First-principles data

HfNiPtPd (Pmmm); DFT-PBEsol; density of states within about 0.2 eV of the Fermi energy: 0.234 states/eV per atom; avg. Fermi velocity vF: 2.842 10⁵ m/s; shear modulus (VRH average): 105.0 GPa; modulus of elasticity (Hill average): 271.8 GPa; intraband plasma frequency ωp (isotropic average): 2.458 eV; mean ρ0 × λ over crystal directions: 55.38 10⁻¹⁶ Ω m²
LaZn2P2 (I4/mmm), on the lattice of LaCu2P2; DFT-HSE06; density of states within about 0.2 eV of the Fermi energy: 0.262 states/eV per atom